DFT results

With TM, we obtain for ordered In0.5Al0.5As0.25Sb0.75 (Pmm2, orthorhombic) a formation energy per atom of -0.07 eV/atom.

Calculations on Ge4SSeTe2 (R-3m) with DFT (LDA) yield a formation energy per atom of -0.15 eV/atom.

Calculations on Mo4PdSi5 (P4/mmm) with vdW-DF-C09 (remark: doubtful: it includes the strain energy of another functional's geometry) yield a formation energy per atom of -0.20 eV/atom.

Calculations on cesium potassium palladium iodide (CsKPdI4) (Pmmm, orthorhombic) with hybrid DFT (HSE06) yield a formation energy per atom of -1.21 eV/atom.

With DFT-PBEsol, we obtain for ordered Cd0.5Hg0.5Se0.5Te0.5 (Pm, monoclinic) a formation energy per atom of -0.31 eV/atom.

Calculations on silver lanthanum ruthenium germanide (AgLaRu2Ge2) (P4mm, tetragonal) with r²SCAN+rVV10 yield a formation energy per atom of -0.47 eV/atom.

With DFT-PBEsol, we obtain for scandium aluminum iron oxide (Sc6AlFeO2) (Fm-3m, cubic) a formation energy per atom of -1.36 eV/atom.

With DFT (LDA), we obtain for BaAuSi (Pmma) (remark: doubtful: it includes the strain energy of another functional's geometry) a formation energy per atom of -0.57 eV/atom.

With DFT (LDA), we obtain for Mg6ZnAl (Amm2) a formation energy per atom of 0.01 eV/atom.

With DFT (LDA), we obtain for stannite Cu2HgSiTe4 a formation energy per atom of -0.07 eV/atom.

With DFT (r2SCAN), we obtain for AlB2-type BaGa2 (P6/mmm, hexagonal) a formation energy per atom of -0.58 eV/atom.

Calculations on ZrPtPdMg intermetallic (F-43m, cubic) with rSCAN yield a formation energy per atom of -0.90 eV/atom.